compound & case & method & remark & result \\
\hline
polar o-Hf₀.₅Zr₀.₅O₂ co-doped on the cation sublattice with Si (3.12%) and Ce (3.12%) & stress-free, one quasi-random Hf15Zr15SiCeO64 cell & LDA & not checked against measurements & K_VRH 224 GPa; shear modulus (Voigt–Reuss–Hill average) 108 GPa \\
reaction Al(N(CH3)2)2(acac)* → Al(N(CH3)2)2* + acac* on Al/Cu-terminated θ-CuAl2(101) & acac: acetylacetonate & optB88-vdW//rev-vdW-DF2 & the same calculation in rev-vdW-DF2 missed its lab check; the surface itself rearranges & activation energy from the adsorbed reactant 0.79 eV; transition-state energy referenced to the vapor-phase reactant -1.47 eV \\
O/W(110) at a coverage of 1.2 atoms/nm² & recoil ejection of W from the surface, kick along the outward normal to the W atom, which has 10 W-W and 1 W-O bonds to the surface and lies 1.16 Å below the highest atom, 0.85 nm² cell at 0 K & r²SCAN+rVV10 on r²SCAN geometries & the same calculation in r2SCAN missed its lab check on differences between elements' cohesive energies; the free atom's calculated spin isn't the real one's & E_removal (neutral W to infinite separation, unrelaxed) 10.71 eV \\
reaction Ti(N(CH3)2)3(Cp)* → Ti(CH3NCH2)(N(CH3)2)2(Cp)* + H* on Si-terminated C54-TiSi2(111) precovered with 17.6 Ti per nm² & 1.82 nm² cell & harmonic transition-state theory on RPBE//rev-vdW-DF2 & the program warned about an electronic state; an adsorbed state may be short-lived; may be too fast, as any rise to the separated fragments isn't counted & log10(k1/s⁻¹), forward step, T = 200 °C 7.4; log10(k1/s⁻¹), forward step, T = 300 °C 8.3; log10(k1/s⁻¹), forward step, T = 400 °C 8.9 \\
Al_Ta at the (112̄1) twin boundary of WC-type TaN & substituting on the most compressed Ta site, one solute atom per 0.66 nm² & r2SCAN & not checked against measurements & solute segregation energy, referenced to a substitutional site in bulk TaN (negative values favour segregation) 0.12 eV \\
reaction Ru(C2H5)Cp(CO)2* + O* → Ru(C2H5)(CO)2* + cyclo[CH(O)CHCHCHCH]* on Ru(0001) precovered with 7.5 O per nm² & 1.59 nm² cell & rev-vdW-DF2 & this method missed its lab check on clean surfaces' barriers; an adsorbed state may be short-lived; the barrier may be far too high, as the path may not begin at the reactant's lowest pose; the barrier may be too low, as DFT didn't follow the whole path; DFT didn't follow the whole path & barrier height from the separately adsorbed reactants 3.03 eV \\
amorphous La2Si2O7 & reaction La-O + CH3OH → La-OCH3 + H-O of one molecule with one La-O bond, at one 2.16 Å bond picked for a low transition state and for a low product, with the attacked La bonded to 6 O, and the leaving O to 3 La at angles of 127° and 138° to the bond & rev-vdW-DF2 on r²SCAN+rVV10 geometries & the same calculation in r2SCAN+rVV10 missed its lab check on reaction energies; a learned potential made the glass; other bonds change too; the search is unsure in glasses with a metal; the attacked bond doesn't fully break & reaction energy ΔE referenced to the isolated molecule and the bare glass, negative if favorable -0.92 eV \\
ZB gallium monoarsenide & Te–H complex (Te_As–Hᵢ), charge 0, C3v symmetry, local vibrational mode: the 2nd highest of 2, a bend or wag of H across its bond to Ga, 2-fold degenerate & HSE06 at r²SCAN's lattice & - & harmonic mode frequency ω (64-site supercell, Brillouin zone sampled at one point) 766 cm⁻¹ \\
La,Gd-codoped polar orthorhombic (Pca2_1) Hf₀.₅Zr₀.₅O₂ with La on 6.25% and Gd on 6.25% of the cation sites and compensating vacancies on 3.12% of the O sites & stress-free, one quasi-random Hf14Zr14La2Gd2O62 cell & HSE06 & not checked against measurements & mean optical dielectric constant 4.44 \\
C₂H₂_ads → CHC_ads + H_ads on aluminum-terminated Ni₂Al₃(101̄1) & - & RPBE//rev-vdW-DF2 & not checked against measurements & reaction energy with each species adsorbed separately 0.62 eV \\
clean Pt(111) & surface Pt atom (bonded to 9 Pt, and to Co of the adsorbate; level with the adsorbate-free surface's top heavy atom; one of 2 alike) beside the adsorbed product of the step Co(C5H5)(CO)* → Co(C5H5)* + CO* (earlier: CoCp(CO)2 dissociates at its bond to CO), coverage 0.94 per nm² & r²SCAN+rVV10 & the program warned about the relaxation's electronic state; the product may have lower forms & shortest Pt–Pt bond length 2.74 Å; longest Pt-Pt bond distance 2.81 Å; distance from surface Pt to the bonded Co atom of the adsorbate 2.43 Å \\
α-quartz germanium(IV) oxide & interstitial As diffusion, path: the lowest for long-range travel, charge -1 & HSE06 & a rival form or path lies close; not checked against measurements & lowest principal component of the activation elastic dipole tensor, transition state minus the orientation average of the ground state (positive if the crystal expands) -2.6 eV; second-largest eigenvalue of the migration dipole tensor P_sad − ⟨Pgs⟩, ground state averaged over its orientations, positive sign for dilation -0.6 eV; ΔP_max, largest principal elastic dipole of the transition state after subtracting the orientation-averaged ground-state dipole (positive for dilatation of the crystal) 10.8 eV \\